Simulation summary

* orthorhombic Li3SbSe2Te2 [Cmm2, orthorhombic]: HSE06 E_form -0.7 eV atom⁻¹
* rhombohedral In2Al2AsBi3 [R3m, rhombohedral]: OFR2 (remark: doubtful: it includes the strain energy of another functional's geometry) E_form -0.1 eV atom⁻¹
* Hf3GaN2 [Immm]: LDA (remark: doubtful: it includes the strain energy of another functional's geometry) E_form -1.3 eV atom⁻¹
* rhombohedral Ga4AlSbAs4 [R3m, rhombohedral]: r2SCAN E_form -0.4 eV atom⁻¹
* Sc4PbGe3 [Cm]: r2SCAN E_form -0.7 eV atom⁻¹
* orthorhombic ZnSbP [I2_12_12_1, orthorhombic]: AM05 E_form 0.0 eV atom⁻¹
* tetragonal Ru4PtAl5 [P4/mmm, tetragonal]: PBEsol E_form -0.7 eV atom⁻¹
* Ba4Mg2AgAuSn4 [Imm2]: PBEsol (remark: doubtful: it relaxed to a cell whose proportions differ from the given one's by over 8%) E_form -0.6 eV atom⁻¹
* tetragonal CdZnOS [P4/nmm, tetragonal]: LDA (remark: doubtful: it includes the strain energy of another functional's geometry) E_form -0.9 eV atom⁻¹
* tetragonal Mg3SnSe4 [I-42m, tetragonal]: PET-OMAD-S (machine-learned potential) E_form -0.9 eV atom⁻¹
* ScCu4Ga [Cmmm]: r²SCAN+SOC E_form -0.3 eV atom⁻¹
* monoclinic Cd3Sc3Bi3SeS2 [Cm, monoclinic]: HSE06 E_form -0.6 eV atom⁻¹
* hexagonal Nb4ZnAlN2 [P-6m2, hexagonal]: PET-OMat-S (machine-learned potential) (remark: doubtful: it relaxed to a cell whose proportions differ from the given one's by over 8%) E_form -0.6 eV atom⁻¹
* monoclinic Zn2Hg2Se2STe [Pm, monoclinic]: PET-OMat-S (machine-learned potential) E_form -0.4 eV atom⁻¹
* HfNbW2N4 [P3m1]: vdW-DF3-opt1 (remark: doubtful: it includes the strain energy of another functional's geometry) E_form -0.9 eV atom⁻¹
* orthorhombic FrCs3I4 [Cmmm, orthorhombic]: PBEsol+SOC (remark: doubtful: it includes the strain energy of another functional's geometry) E_form -1.7 eV atom⁻¹
* orthorhombic MgScAlS4 [Imma, orthorhombic]: PBEsol E_form -1.5 eV atom⁻¹
* cubic Hf3VC4 [Pm-3m, cubic]: r2SCAN E_form -0.9 eV atom⁻¹
* Fr2ScInI6 [Fm-3m]: SOGGA11 E_form -1.1 eV atom⁻¹
* SnPbTi2O6 [P4mm]: r²SCAN+rVV10 E_form -2.6 eV atom⁻¹
* monoclinic InAl4PAs4 [Cm, monoclinic]: optPBE-vdW (remark: doubtful: it includes the strain energy of another functional's geometry) E_form -0.5 eV atom⁻¹
* tetragonal Ru2PtGa4 [I4/mmm, tetragonal]: rev-vdW-DF2 (remark: doubtful: it includes the strain energy of another functional's geometry) E_form -0.3 eV atom⁻¹
* monoclinic CuNi5B6 [Cm, monoclinic]: LDA (remark: doubtful: it includes the strain energy of another functional's geometry) E_form 0.0 eV atom⁻¹
* tetragonal MgScZr2 [P4mm, tetragonal]: LDA E_form 0.0 eV atom⁻¹
* rhombohedral La2GaNiO6 [R-3, rhombohedral]: r2SCAN E_form -2.7 eV atom⁻¹
* rhombohedral LiHF2 [R-3m, rhombohedral]: r2SCAN E_form -2.5 eV atom⁻¹ [experiment: formation enthalpy -945.3 kJ/mol (298 K)]
* rhombohedral LiScPb2O6 [R3, rhombohedral]: r²SCAN+rVV10 E_form -1.9 eV atom⁻¹
* monoclinic In2GaN3 [Pm, monoclinic]: SevenNet-0 (machine-learned potential) E_form -0.1 eV atom⁻¹
* Mo2CuRh [I4/mmm]: PBEsol E_form 0.1 eV atom⁻¹
* rhombohedral RbLi2As [R-3m, rhombohedral]: MACE-MPA-0 (machine-learned potential) E_form -0.6 eV atom⁻¹
* hexagonal MgAgSb [P6_3mc, hexagonal]: PBEsol E_form -0.2 eV atom⁻¹
* orthorhombic CaIr2C2 [Fddd, orthorhombic]: HSE06 E_form 0.1 eV atom⁻¹